Simulation summary

compound, space group, case, method, remark, volume difference from the pure host crystal per germanium atom [Å3]
Ru, #194, "ordered substitutional alloy with Ge occupying 1/16 of the Ru sites, Ru15Ge (P-6m2), uncharged cell", r2SCAN, good to about 1 Å³, 1.0